Crystal & Space group & System & Method & Remark & Result \\
\hline
alpha-quartz SiO2 & P3221, trigonal & V_O–F_O pair, N↑ − N↓ equivalent to 1 μB at q = +2 and 0 μB at q = +1, higher-lying local minimum at q = +1 & HSE06 & one charge is never the lowest (negative U); the pair isn't bound at some charges & configuration-coordinate difference ΔQ between the q = +2 and q = +1 equilibrium geometries 3.67 amu^½ Å; ΔR_max between charge states +2 and +1 0.56 Å \\
bixbyite In2O3 & Ia-3 & Se on O's site, net spin 1 μB at charge +1 and 0 μB at charge 0 & r2SCAN & one charge is never the lowest (negative U) & configuration-coordinate difference ΔQ between the q = +1 and q = 0 equilibrium geometries 3.72 amu^½ Å; ΔR_max between charge states +1 and 0 0.26 Å \\
hexagonal GaN & - & In_Ga–Fe_Ga pair, N↑ − N↓ equivalent to 5 μB at q = 0 and 4 μB at q = -1, higher-lying local minimum at q = -1 & HSE06 & - & configuration-coordinate difference ΔQ between the q = 0 and q = -1 equilibrium geometries 0.94 amu^½ Å; ΔR_max between charge states 0 and -1 0.08 Å \\
wurtzite AlN & - & Pd_Al defect, spin magnetic moments of 1 and 2 μB in charge states +2 and +1, respectively & HISS & - & configuration-coordinate difference ΔQ between the q = +2 and q = +1 equilibrium geometries 1.00 amu^½ Å; ΔR_max between charge states +2 and +1 0.11 Å \\
HfZrO4 & Pc & S on O's site, on the O site with 2 Hf + 1 Zr neighbours at a mean 2.11 Å, net spin 0 μB at charge +2 and 1 μB at charge +1, in a metastable form at charge +1 & HSE06 & one charge is never the lowest (negative U) & configuration-coordinate difference ΔQ between the q = +2 and q = +1 equilibrium geometries 6.03 amu^½ Å; ΔR_max between charge states +2 and +1 0.72 Å \\
InGaZnO4 & P2/m & N on O's site next to interstitial H, with its cations ordered, on the O site with 2 Ga + 2 Zn neighbours at a mean 2.03 Å, net spin 1 μB at charge +3 and 0 μB at charge +2, in a metastable form at charge +2 & HISS & one charge is never the lowest (negative U); the pair isn't bound at some charges & configuration-coordinate difference ΔQ between the q = +3 and q = +2 equilibrium geometries 3.71 amu^½ Å; ΔR_max between charge states +3 and +2 0.27 Å \\
polar orthorhombic HfO2 & Pca21, orthorhombic & C_O defect, O site surrounded by 4 Hf atoms averaging 2.18 Å away, m_tot(q = +4) = 0 μB, m_tot(q = +3) = 1 μB, q = +3 not in its ground-state configuration & HSE06 & it has rearranged away from the named sites & configuration-coordinate difference ΔQ between the q = +4 and q = +3 equilibrium geometries 5.83 amu^½ Å; ΔR_max between charge states +4 and +3 0.31 Å \\
O vacancy near the interface of HfO2/SiO2 on Si(001) & - & a-HfO2, 3.6 Å from interface 3 = 2nd SiO2/HfO2 interface, 3×Hf coordination & HSE06 & one site in one model; a metastable level; not converged with the cell's size; a lower structure may be missing; this method missed its lab check; includes rebonding & configuration-coordinate difference ΔQ between the +2 and +1 charge states 19.2 amu^½ Å \\
near-interface Zn_Hf in an a-HfO2/a-InGaZn4O7 stack & - & 1.1 Å from interface 2 in a-HfO2, coordinated by 6 O & HSE06 & one site in one model; involves a charge at which the stack's own anions bond to each other; not converged with the cell's size; this method missed its lab check; includes rebonding & configuration-coordinate difference ΔQ between the 0 and -2 charge states 18.5 amu^½ Å \\
nitrogen on the oxygen site near the Al2O3/GaN(0001) interface & - & Ga-face (0001) GaN against a-Al2O3, interface 1, 1.1 Å into the amorphous side, local environment 2 Al + 1 Ga & HSE06 & one site in one model; one charge is only metastable; the glass itself may hold the carrier; includes a wider rearrangement of the stack; its depth differs with its charge; this method missed its lab check; includes rebonding & configuration-coordinate difference ΔQ between the +1 and 0 charge states 8.5 amu^½ Å \\
anatase (TiO2) & - & N_O defect, N↑ − N↓ equivalent to 1 μB at q = +2 and 0 μB at q = +1, higher-lying local minimum at q = +2 & HISS & one charge is never the lowest (negative U) & configuration-coordinate difference ΔQ between the q = +2 and q = +1 equilibrium geometries 2.94 amu^½ Å; ΔR_max between charge states +2 and +1 0.25 Å \\
C & Fd-3m, cubic & Cl_C defect, spin magnetic moments of 1 and 2 μB in charge states +2 and +1, respectively & HSE06 & the spin is unsure & configuration-coordinate difference ΔQ between the q = +2 and q = +1 equilibrium geometries 1.06 amu^½ Å; ΔR_max between charge states +2 and +1 0.17 Å \\
Si-I & - & Fe_i–C_Si pair, N↑ − N↓ equivalent to 3 μB at q = +1 and 2 μB at q = 0, higher-lying local minimum at q = +1 & DD-r²SCAN & the pair isn't bound at some charges & configuration-coordinate difference ΔQ between the q = +1 and q = 0 equilibrium geometries 1.17 amu^½ Å; ΔR_max between charge states +1 and 0 0.11 Å \\
rutile GeO2 & - & W_Ge defect, spin magnetic moments of 1 and 2 μB in charge states +1 and 0, respectively & DD-r²SCAN & - & configuration-coordinate difference ΔQ between the q = +1 and q = 0 equilibrium geometries 0.87 amu^½ Å; ΔR_max between charge states +1 and 0 0.05 Å \\
zinc-blende GaAs & F-43m & C on As's site next to a vacancy of As, net spin 0 μB at charge 0 and 1 μB at charge -1, in a metastable form at charge 0 & DD-r²SCAN & one charge is never the lowest (negative U) & configuration-coordinate difference ΔQ between the q = 0 and q = -1 equilibrium geometries 5.24 amu^½ Å; ΔR_max between charge states 0 and -1 0.58 Å \\
4H-SiC & - & V_C–P_Si pair, at the h site of Si and the k site of C, spin moment 1 μB in charge state 0 and 0 μB in charge state -1 & r2SCAN & - & configuration-coordinate difference ΔQ between the q = 0 and q = -1 equilibrium geometries 2.02 amu^½ Å; ΔR_max between charge states 0 and -1 0.29 Å \\
beta-Si3N4 & - & Hf_Si–C_Si pair, spin magnetic moments of 0 and 1 μB in charge states 0 and -1, respectively & r2SCAN & - & configuration-coordinate difference ΔQ between the q = 0 and q = -1 equilibrium geometries 1.68 amu^½ Å; ΔR_max between charge states 0 and -1 0.15 Å \\
an O vacancy near the interface of amorphous SiO2 on β-Ga2O3(-201) & - & 1.7 Å into the β-Ga2O3 from interface 1, at a site bonded to 3 Ga & HSE06 & one site in one model; a nearby site is lower; a lower state of another sort isn't counted; not converged with the cell's size; this method missed its lab check; includes rebonding & configuration-coordinate difference ΔQ between the +2 and 0 charge states 14.4 amu^½ Å \\
zinc-blende CdTe & - & Ti_Cd defect, spin magnetic moments of 1 and 2 μB in charge states +1 and 0, respectively & HSE06 & - & configuration-coordinate difference ΔQ between the q = +1 and q = 0 equilibrium geometries 3.06 amu^½ Å; ΔR_max between charge states +1 and 0 0.10 Å \\
C-type Y2O3 & - & Zn_Y defect, Y site type: 6 × O at mean 2.28 Å, spin polarization 1 μB at q = 0 and 0 μB at q = -1 & DD-r²SCAN & the same atoms are lower as another defect & configuration-coordinate difference ΔQ between the q = 0 and q = -1 equilibrium geometries 2.83 amu^½ Å; ΔR_max between charge states 0 and -1 0.16 Å \\
α-Al2O3 & R-3c, rhombohedral & V_O–Y_Al pair, spin magnetic moments of 1 and 0 μB in charge states -1 and -2, respectively & HSE06 & the spin is unsure & configuration-coordinate difference ΔQ between the q = -1 and q = -2 equilibrium geometries 1.61 amu^½ Å; ΔR_max between charge states -1 and -2 0.19 Å \\
rutile SnO2 & - & S_O defect, N↑ − N↓ equivalent to 0 μB at q = +6 and 1 μB at q = +5, higher-lying local minimum at q = +5 & HSE06 & it has rearranged away from the named sites; one charge is never the lowest (negative U); the same atoms are lower as another defect; an unsure charge correction & configuration-coordinate difference ΔQ between the q = +6 and q = +5 equilibrium geometries 6.04 amu^½ Å; ΔR_max between charge states +6 and +5 0.62 Å \\
near-interfacial H_i defect in an a-Y2O3/a-SiO2 stack & - & 3.7 Å from interface 1 in a-Y2O3, bonded to 1 O for q = +1 and to 3 Y for q = -1 & HSE06 & one site in one model; includes a wider rearrangement of the stack; its depth differs with its charge; this method missed its lab check; includes rebonding & configuration-coordinate difference ΔQ between the +1 and -1 charge states 17.8 amu^½ Å \\
hexagonal La2O3 & - & Sb_La defect, spin magnetic moments of 0 and 1 μB in charge states 0 and -1, respectively & HSE06 & one charge is never the lowest (negative U) & configuration-coordinate difference ΔQ between the q = 0 and q = -1 equilibrium geometries 7.06 amu^½ Å; ΔR_max between charge states 0 and -1 0.55 Å \\
B3 AlAs & - & Cr_Al defect, spin magnetic moments of 2 and 3 μB in charge states +1 and 0, respectively & DD-r²SCAN & may be a broken-symmetry spin state & configuration-coordinate difference ΔQ between the q = +1 and q = 0 equilibrium geometries 2.38 amu^½ Å; ΔR_max between charge states +1 and 0 0.12 Å \\
near-interface H interstitial at HfO2 on GaN(0001) & - & N-face (000-1) GaN/HfO2 interface 2, 0.1 Å on the GaN side, bonded to 1 N in charge state +1, to 3 Hf in charge state -1 & HSE06 & one site in one model; includes a wider rearrangement of the stack; not converged with the cell's size; this method missed its lab check; includes rebonding & configuration-coordinate difference ΔQ between the +1 and -1 charge states 42.3 amu^½ Å \\